Computed values

Task: estimate the GGA-PBE result for InGaSb2 [P3m1] (+4.5% shear strain between [11-20] and [1-100]).
Answer: strain energy Es 4.531 meV atom⁻¹ and shear stress τ 0.952 GPa